Simulation summary

Compound & System & Theory & Remark & Result \\
\hline
a free-standing (110) film of 3 cation layers cut from α-PbO2-type (Pbcn) GeO2 & indexed on a 4.3 × 5.3 × 4.8 Å cell, bare & r2SCAN+rVV10 & this method missed its lab check & Δd_1,2/d$_{bulk}$ (cation layers counted from the surface, average of both surfaces) -1.0 % \\
rutile-structured TiO$_{2}$ with 2 aluminum substituted for titanium and 1 missing oxygen atom per 16 formula units & lowest arrangement found, (100) film at -2% biaxial strain, space group Cm, the ideal rutile cell's axes & PBEsol on r2SCAN+rVV10 geometries & this method missed its lab check; the rutile cell can't hold a distortion that may lower it & optical relative permittivity parallel to a 6.28; ε^∞_bb 6.03; c-axis electronic dielectric constant 7.62 \\
Zn–As pair (neutral atoms, isolated) & lowest-energy electronic solution found, classical scattering integral over the repulsive part of the pair potential, energy as E$_{CM}$ & scalar-relativistic r2SCAN & not checked against measurements & momentum-transfer cross section at 100 eV 3.66 Å²; momentum-transfer cross section at 300 eV 2.33 Å²; momentum-transfer cross section at 1000 eV 1.30 Å²; momentum-transfer cross section at 3000 eV 0.662 Å² \\
Ge(100)-(2×1), with one H on each dimer atom & reaction Ge-H* + PH3 → Ge-PH2* + H2, 1.28 nm² cell, gas at 10 Pa & transition-state theory on ωB97M-V//r2SCAN+rVV10 & r2SCAN+rVV10 missed its lab check on sticking probabilities; with estimated vibrations & log₁₀ of the net reaction rate per surface site (s⁻¹) at 150 °C, side reactions ignored -25.5; log₁₀ of the net reaction rate per surface site (s⁻¹) at 250 °C, side reactions ignored -20.3; log₁₀ of the net reaction rate per surface site (s⁻¹) at 350 °C, side reactions ignored -16.8; log₁₀ of the net reaction rate per surface site (s⁻¹) at 450 °C, side reactions ignored -14.2 \\